Calculated properties

Interstitial O next to a vacancy of Nb in NbSi2 (P6222) was studied in DFT-r2SCAN (remark: not checked against measurements), where its formation energy relative to the most stable O site in the extreme Nb-rich limit, where a native defect has zero formation energy equals 3.57 eV, its formation energy relative to the most stable O site in the extreme Si-rich limit, where a native defect has zero formation energy equals 0.00 eV and its formation energy above that of the most favorable O site, for chemical potentials at the middle of their allowed range equals 0.88 eV.
The O<sub>i</sub>–V<sub>Si</sub> complex in CaSi<sub>2</sub> (R-3m) (vacancy at the Si 6c site, NN shell Si at 2.38 Å) was studied in DFT-PBEsol (remark: not checked against measurements), where its formation energy relative to the most stable O site in the extreme Ca-rich limit, where a native defect has zero formation energy equals 0.15 eV, its formation energy relative to the most stable O site in the extreme Si-rich limit, where a native defect has zero formation energy equals 1.55 eV and its formation energy above that of the most favorable O site, for chemical potentials at the middle of their allowed range equals 0.85 eV.